[r2SCAN+rVV10] initially bare Cu(110), after adsorbing 11.2 F per nm², 0.72 nm² cell (remark: a rebuilt layer, which a real surface needn't reach; from a provisional projection): mean Cu–Cu back-bond ICOHP before modification (intact bonds, lifted surface Cu bonded to 2 added F) = -1.03 eV, mean ICOHP of the surviving back bonds to copper after modification, for a lifted surface copper atom bonded to 2 of the added fluorine atoms = -0.33 eV